Compound; Space group; System; Theory; DOS near EF (about ±0.4 eV) [states/eV per atom]
MoSi2C3; P3m1; -; r2SCAN; 0.261
Nb3AsP2; Cm; Cm configuration, 42% heteroatomic pairs; PBEsol; 0.277
Pd2NiB3; Cmcm; uniaxial strain ε = +2% along [010]; PBE; 0.311
Ta6C5; C2/m; -; LDA; 0.326